DFT results

Q: What does DFT-LDA give for the (001) face of Li2Cu2TiS4 (space group I-42m, no. 121) (16.8 Å thick layer)?
A: The computed energy band gap is 1.6 eV.

Q: What does HISS give for the (100) surface of RhCo2Pt (space group I-4m2) (5.5 Å film)?
A: The computed energy band gap is 0.0 eV.

Q: What does r2SCAN meta-GGA give for the (110) face of VMnCoSi (space group F-43m, no. 216) (5.9 Å thick layer) (remark: doubtful)?
A: The computed energy band gap is 0.0 eV.

Q: What does GGA-PBEsol give for the (010) face of BaIn4Sb2 (space group C2/m, no. 12) (5.1 Å thick layer)?
A: The computed energy band gap is 0.0 eV.